1. YIrO4 [P21/c], (001) surface, 7.2 Å film: HSE (remark: doubtful: it includes the strain energy of another functional's geometry) surface energy 1.2 J/m2
2. K3OBr [Pm-3m]: WC calculated width of the largest electronic gap close to E<sub>F</sub> 0.974 eV, calculated occupied-unoccupied gap 0.974 eV
3. PtZr<sub>2</sub>Ge<sub>2</sub> [P4/mbm]: BEEF-vdW DOS near E<sub>F</sub> (about ±0.2 eV) 0.509 states/eV per atom
4. Sn<sub>4</sub>NbTa [I4/mcm], As substituting for Sn (AsSn), on 1 of 16 sublattice sites: r2SCAN-L (remark: doubtful: it includes the strain energy of another functional's geometry) substitutional energy -0.3 eV
5. In8Al8S15I [Cm]: GGA-PBEsol lattice constant a 13.24 Å, length of lattice vector b 11.82 Å, c 10.33 Å
6. Ga<sub>2</sub>InRhSc<sub>4</sub> (10-10) surface [R-3m], t<sub>film</sub> = 4.1 Å: HSE WF 3.5 eV
7. CdSbO<sub>2</sub>F [P2<sub>1</sub>/m]: HSE06+D3 average spacing between neighboring layers 5.340 Å
8. LaO2 [Amm2], (010) surface, 7.4 Å film: TM CBM depth below vacuum 2.2 eV